Simulation summary

1. Pd$_{14}$AgSb (P4/mmm): BEEF-vdW net moment 0.0 μB/atom
2. Cd$_{8}$Si$_{8}$Sb$_{15}$Se (C2): HSEsol net moment 0.0 μB/atom
3. CrP (Pnma): r2SCAN meta-GGA net moment 0.0 μB/atom
4. Al$_{3}$Se$_{4}$ (R$\bar{3}$m): r²SCAN+rVV10 net moment 0.0 μB/atom
5. Pm$_{15}$LuSe$_{8}$O$_{48}$ (P1): r2SCAN meta-GGA (remark: 4f moments left out) net moment 0.0 μB/atom
6. Bi2WO6 (Aea2): r2SCAN meta-GGA net moment 0.0 μB/atom
7. Tm5Si3C (P63/mcm): r2SCAN meta-GGA (remark: 4f moments left out) net moment 0.0 μB/atom
8. BiSnSe$_{2}$I (Pnma): r²SCAN+rVV10 net moment 0.0 μB/atom
9. Ho2MgTe4 (Fd-3m): r2SCAN meta-GGA (remark: 4f moments left out) net moment 0.0 μB/atom
10. Li$_{4}$Cu$_{3}$Mn$_{3}$Sn$_{2}$O$_{16}$ (Cm): r2SCAN meta-GGA (remark: the magnetic order is undecided) net moment 0.2 μB/atom
11. Ti$_{7}$SnNb$_{8}$Sb$_{8}$O$_{48}$ (P1): r²SCANh net moment 0.0 μB/atom
12. Pd$_{3}$Pb$_{2}$P (Cmc2$_{1}$): r2SCAN meta-GGA net moment 0.0 μB/atom
13. Nb$_{2}$InB (P6$_{3}$/mmc): r2SCAN meta-GGA net moment 0.0 μB/atom
14. Zr$_{2}$Ni$_{3}$Si$_{4}$ (Cmce): DFT (PBEsol) net moment 0.0 μB/atom
15. Ca3MoO6 (R-3): HSE06 hybrid DFT net moment 0.0 μB/atom
16. YAg$_{3}$Te$_{3}$ (R$\bar{3}$): r2SCAN meta-GGA net moment 0.0 μB/atom
17. TaNb$_{3}$V$_{4}$O$_{20}$ (Pm): r2SCAN meta-GGA net moment 0.0 μB/atom
18. triclinic US2O9 (P-1, no. 2): r²SCAN+rVV10 net moment 0.0 μB/atom
19. KCaNb$_{2}$O$_{6}$ (Cmmm): r²SCAN+rVV10 net moment 0.0 μB/atom
20. Ag$_{3}$Sn$_{2}$Si$_{3}$P$_{6}$ (I$\bar{4}$3m): r²SCAN+rVV10 net moment 0.0 μB/atom
21. CaLaAlO$_{4}$ (Cmcm): r2SCAN meta-GGA net moment 0.0 μB/atom
22. ScTi$_{2}$N$_{2}$ (R$\bar{3}$m): r2SCAN meta-GGA net moment 0.0 μB/atom
23. Cu$_{3}$SbTe$_{4}$ (I$\bar{4}$2m): HSE06+D3 net moment 0.0 μB/atom
24. LiSc(CN$_{2}$)$_{2}$ (Pbcn): r²SCAN+rVV10 net moment 0.0 μB/atom
25. K$_{2}$BaTa$_{2}$O$_{7}$ (I4/mmm): r2SCAN meta-GGA net moment 0.0 μB/atom
26. GdMoO$_{5}$ (P2$_{1}$/c): r2SCAN meta-GGA (remark: the magnetic order is undecided) net moment 0.0 μB/atom
27. Ag$_{2}$ZnGa (Pmm2): r2SCAN meta-GGA net moment 0.0 μB/atom
28. B$_{2}$S$_{2}$O$_{9}$ (C2): r²SCAN+rVV10 net moment 0.0 μB/atom
29. CsBa$_{2}$Ta$_{3}$O$_{10}$ (P4/mmm): r2SCAN meta-GGA net moment 0.0 μB/atom
30. Ti6Ge5 (Ibam): DFT (PBEsol) net moment 0.0 μB/atom
31. AgCdGaTe$_{3}$ (I$\bar{4}$2d): HSE06+D3 net moment 0.0 μB/atom
32. pyrite-type ZnSe2 (Pa-3): DFT-LDA net moment 0.0 μB/atom